{"compound": "YHf₂N₃", "space_group": "I4/mmm, No. 139", "method": "PET-OMAD-S (machine-learned potential)", "minimum optical phonon frequency ω_min at the Γ point (imaginary modes negative) [cm-1]": 129.4}
{"compound": "Fe6IrSi", "space_group": "R-3m", "method": "PBEsol", "minimum optical phonon frequency ω_min at the Γ point (imaginary modes negative) [cm-1]": 128.6}
{"compound": "Sr₂Pt₃Ag₄", "space_group": "Fmmm, No. 69", "method": "PBEsol", "minimum optical phonon frequency ω_min at the Γ point (imaginary modes negative) [cm-1]": 35.50}
{"compound": "Zr5NbSi4", "space_group": "P4/m", "method": "PET-OMAD-S (machine-learned potential)", "minimum optical phonon frequency ω_min at the Γ point (imaginary modes negative) [cm-1]": 112.7}